First-principles data

At the r2SCAN level, Cs3TlV2O8 [P-3m1] shows a r2SCAN band gap without spin-orbit coupling of 2.92 eV.
At the r2SCAN level, Zr2RuB6 [Pbam, orthorhombic] shows a theoretical electronic band gap of 0.00 eV.